First-principles data

With HISS, we obtain for N on C's site near the interface of nitrided SiO2 on the polar faces of 4H-SiC (6.4 Å into the 4H-SiC from interface 1, the Si face, (0001), of 4H-SiC against nitrided SiO2) (remark: one site in one model; shallow levels aren't counted) a q (stable for all EF in the 4H-SiC gap) of 1 e.